Simulation summary

Formula	Space group	Method	Theoretical direct band gap [eV]
GaAl2As3	P3m1	r²SCAN+rVV10	1.63
Gd2GaTaO7	Imma	HSE06 hybrid DFT	4.74